Hartree-Fock predicts that tetragonal In4AsPSb2 (I-4) (uniaxial strain ε = +1% along [001]) has a total energy per atom referenced to zero strain of 0.668 meV per atom and a uniaxial stress σ (positive in tension) of 0.709 GPa.
GGA-PBEsol predicts that RbK3N4F2 (Cm) (at 15 GPa) has an electronic density of states near the Fermi level (within about 0.2 eV) of 0.317 states/eV per atom.